| crystal | space group | case | theory | remark | result |
|---|---|---|---|---|---|
| wurtzite AlSb | P63mc | interstitial Al | DD-RSH-CAM | - | charge-state transition level (+/0) referenced to the VBM 1.68 eV; donor ionization energy (+/0) 0.02 eV |
| hexagonal GeO2 | - | Ti_Ge | hybrid DFT (HSE06) | - | charge-state transition level (+/0) referenced to the VBM 0.24 eV; donor ionization energy (+/0) 5.22 eV |
| O6SbSr2Y | P21/c | Si_Sb | hybrid DFT (HSE06) | - | acceptor ionization energy (0/-) 1.31 eV; charge-state transition level (0/-) under the CBM 4.46 eV |
| rubidium palladium selenide (Rb2Pd3Se4) | Fddd | F_Se | r²SCAN+rVV10 with HSE06 band edges | - | charge-state transition level (+/0) referenced to the VBM 0.71 eV; donor ionization energy (+/0) 0.92 eV; acceptor ionization energy (0/-) 1.28 eV; charge-state transition level (0/-) under the CBM 0.35 eV |
| wolframite-type O4ScTa | P2/c | Pr_Sc | r²SCAN with HSE06 band edges | further charges may be stable; 4f levels left out | charge-state transition level (4+/0) referenced to the VBM 0.66 eV; charge-state transition level (4+/0) under the CBM 5.14 eV |
| Ga8As7P | F-43m | Si on Ga's site, site 16e at 0.13 0.13 0.13 | r²SCAN with HSE06 band edges | - | charge-state transition level (+/0) referenced to the VBM 1.48 eV; donor ionization energy (+/0) 0.01 eV |
| magnesium zinc oxide (MgZnO2) | R-3m | Mg_i | hybrid DFT (HSE06) | further charges may be stable | charge-state transition level (2+/+) referenced to the VBM 4.40 eV; charge-state transition level (2+/+) under the CBM 0.07 eV; charge-state transition level (+/0) referenced to the VBM 4.45 eV; donor ionization energy (+/0) 0.02 eV |
| brownmillerite Sr2In2O5 | Ima2 | Li on Sr's site | r²SCAN with HSE06 band edges | further charges may be stable | acceptor ionization energy (0/-) 0.34 eV; charge-state transition level (0/-) under the CBM 1.96 eV |
| B2O4Pd | I-42d | N_O, crystallographic site 16e, x/a = 0.07, y/b = 0.66, z/c = 0.25 | r²SCAN with HSE06 band edges | - | charge-state transition level (+/0) referenced to the VBM 0.43 eV; donor ionization energy (+/0) 2.49 eV; acceptor ionization energy (0/-) 2.30 eV; charge-state transition level (0/-) under the CBM 0.62 eV |
| wurtzite AlN | - | nearest-neighbor C_N–Y_Al pair | DFT (r2SCAN) | C_N–Y_Al(+4) may not be converged | charge-state transition level (4+/3+) referenced to the VBM -0.23 eV |
| wurtzite BeO | P63mc | nearest-neighbor Li_Be–V_Be pair | DFT (r2SCAN) | Li_Be–v_Be(+1) can rearrange into a lower defect; Li_Be–v_Be can rearrange into a lower defect | charge-state transition level (+/0) referenced to the VBM -0.15 eV |
| monoclinic O2Zr | - | nearest-neighbor N_O–F_i pair | DFT (r2SCAN) | N_O–F_i(0) can rearrange into a lower defect; N_O–F_i can rearrange into a lower defect | charge-state transition level (0/2-) referenced to the VBM 1.72 eV |